Calculations on Sn2SiS4 (P2/c) with r2SCAN+rVV10 yield a theoretical density of 3.55 g/cm^3, an energy above the convex hull of competing phases of 64 meV/atom and a cohesive energy E_c of 4.00 eV/atom. As measured, Sn2SiS4 (monoclinic, P21/c) has a density of 3.869 g/cm³ (X-ray density).

Calculations on Ni₄BeB₄ (Immm) with DFT-r2SCAN yield a theoretical density of 6.62 g/cm^3, a cohesive energy E_c of 5.45 eV/atom and a density of states at the Fermi level of 0.221 per eV per atom.

With DFT-r2SCAN, we obtain for ScCoH₃ (Pm-3m) a theoretical density of 4.82 g/cm^3, an energy above the convex hull of competing phases of 89 meV/atom, a cohesive energy E_c of 3.57 eV/atom and a density of states at the Fermi level of 0.44 per eV per atom.

Calculations on Ba₂RhH₄ (I4/mmm) with r2SCAN+rVV10 yield a theoretical density of 5.62 g/cm^3, a cohesive energy E_c of 3.29 eV/atom and a density of states at the Fermi level of 0.171 per eV per atom.

With DFT-r2SCAN, we obtain for ReRuB2 (Imm2) a theoretical density of 12.42 g/cm^3, an energy above the convex hull of competing phases of 65 meV/atom, a cohesive energy E_c of 6.80 eV/atom and a density of states at the Fermi level of 0.34 per eV per atom.

Calculations on Cr₂SnS₄ (P2/m) with DFT-r2SCAN yield a theoretical density of 4.10 g/cm^3, an energy above the convex hull of competing phases of 57 meV/atom, a cohesive energy E_c of 3.98 eV/atom and a density of states at the Fermi level of 0.05 per eV per atom.

Calculations on dipotassium monoxide (P-62m) with r2SCAN+rVV10 yield a theoretical density of 2.74 g/cm^3, an energy above the convex hull of competing phases of 34 meV/atom and a cohesive energy E_c of 2.75 eV/atom. In the lab, K2O (Fm-3m) shows a cohesive energy of 2.73 eV per atom (atomization enthalpy at 298 K, from measured heats, thermochemical cycle). In the lab, K2O (phase not stated) shows a density of 2.32 g/cm³ (293 K, cubic).

With DFT-r2SCAN, we obtain for MgZnGe (F-43m) a theoretical density of 4.85 g/cm^3, an energy above the convex hull of competing phases of 92 meV/atom, a cohesive energy E_c of 2.44 eV/atom and a density of states at the Fermi level of 0.14 per eV per atom.

With DFT-r2SCAN, we obtain for Cu₂CdGeTe₄ (I-42m) a theoretical density of 5.96 g/cm^3, an energy above the convex hull of competing phases of 10 meV/atom and a cohesive energy E_c of 2.96 eV/atom. As measured, it has a density of 6.12 g/cm³ (stannite, 300 K, X-ray).

With DFT-PBEsol, we obtain for AuAsTe₄ (C2/m) a theoretical density of 8.24 g/cm^3 and a density of states at the Fermi level of 0.34 per eV per atom.

With DFT-r2SCAN, we obtain for SrCu₂O₂ (I4₁/amd) a theoretical density of 5.61 g/cm^3, an energy above the convex hull of competing phases of 28 meV/atom and a cohesive energy E_c of 4.57 eV/atom. As measured, SrCu2O2 (I41/amd) has a density of 5.54 g/cm³ (single crystal, X-ray density, X-ray diffraction).

Calculations on K2B12H3Br9 (R3) with DFT-r2SCAN yield a theoretical density of 2.64 g/cm^3, an energy above the convex hull of competing phases of -11 meV/atom and a cohesive energy E_c of 4.34 eV/atom.

With DFT-r2SCAN, we obtain for α-PbO2-type zinc(II) fluoride a theoretical density of 5.05 g/cm^3, an energy above the convex hull of competing phases of -2556 meV/atom and a cohesive energy E_c of 3.66 eV/atom. Experimentally, ZnF2 (P42/mnm) has a cohesive energy of 3.63 eV per atom (heats of formation). Experimentally, ZnF2 (tetragonal, P42/mnm) has a density of 4.9 g/cm³.

With r2SCAN+rVV10, we obtain for Tl2Te2Br (Immm) a theoretical density of 7.32 g/cm^3, an energy above the convex hull of competing phases of 29 meV/atom, a cohesive energy E_c of 2.70 eV/atom and a density of states at the Fermi level of 0.18 per eV per atom.

Calculations on K₃OBr (C2/m) with DFT-r2SCAN yield a theoretical density of 2.36 g/cm^3, an energy above the convex hull of competing phases of 46 meV/atom and a cohesive energy E_c of 2.80 eV/atom.

With DFT-r2SCAN, we obtain for MoTc₃ (Pm-3m) a theoretical density of 11.05 g/cm^3, an energy above the convex hull of competing phases of 129 meV/atom, a cohesive energy E_c of 5.98 eV/atom and a density of states at the Fermi level of 0.92 per eV per atom.